First-principles data

CaAg2In, (10-10) film, about 8 Å thick (on the ordered crystal's own axes) / BEEF-vdW / calculated band gap: 0.00 eV
NiIr4 [#166] / MS-B86bl / density of states within about 0.2 eV of the Fermi level: 1.098 states/eV per atom
rock-salt InP, sulfur incorporated on the phosphorus sublattice, 1 in 16 / PBEsol / density of states within about 0.4 eV of the Fermi level: 0.474 states/eV per atom
ZnNi4O8 [#166], neutral oxygen-site vacancy (3-fold site), 26-atom cell / r²SCAN (remark: not the ground state; doubtful: the average over energy may be far from the value at the Fermi level itself, and can even change the other way) / density of states within about 0.4 eV of the Fermi level: 0.242 states/eV per atom / spin polarisation near the Fermi level: 66.04 %
NiHfGe(100) [#62], 12.9 Å film / r²SCAN / mean distance to the nearest neighbour: 2.473 Å / distance between the film's outermost nuclei: 12.63 Å / shortest distance between two atoms: 2.306 Å
CdZn5S4Te2 [P3m1], neutral Te-on-Zn antisite (site 4 of 5), 36-atom cell, from the pure elements / r²SCAN+SOC (remark: doubtful: it includes the strain energy of another functional's geometry) / formation energy: 3.15 eV
VMoSe4 [#51], neutral antisite selenium on the vanadium sublattice, 24-atom cell / TM (remark: doubtful) / net spin moment of the cell: 1.919 μB
ZrMo4 [I4/m] / r²SCAN+rVV10 / density of states within about 0.2 eV of the Fermi level: 0.538 states/eV per atom